At the HSE06+D3 level, ordered Hg<sub>0.5</sub>Zn<sub>0.5</sub>Se (P3<sub>2</sub>21, trigonal) shows a computed least direct gap of 1.72 eV, a computed band gap with spin-orbit coupling of 1.58 eV, a density of 7.81 g/cm³ and an energy above competing phases of 85 meV/atom.

According to r2SCAN+rVV10, LiBa<sub>3</sub>Zn<sub>2</sub>Si<sub>3</sub> (P-62m, hexagonal) has a computed band gap of 0.00 eV.

At the r2SCAN, with independent particles level, TaVP4 (Pmc21) shows a film's extinction coefficient k at 365 nm of 2.22 and a film's refractive index n at 365 nm of 3.65.

At the r2SCAN+U level, NiAu<sub>2</sub>GeO<sub>4</sub> (P2/m, monoclinic) (remark: without scattering by spins) shows a lattice thermal conductivity along a at 300 K by the Boltzmann equation in r2SCAN+U of 14.72 W/(m K), a lattice thermal conductivity along b at 300 K by the Boltzmann equation in r2SCAN+U of 18.87 W/(m K), a lattice thermal conductivity along c at 300 K by the Boltzmann equation in r2SCAN+U of 22.94 W/(m K), a lattice thermal conductivity in its best direction at 300 K by the Boltzmann equation in r2SCAN+U of 23.90 W/(m K) and a mean lattice thermal conductivity with one isotope of each element at 300 K by the Boltzmann equation in r2SCAN+U of 19.45 W/(m K).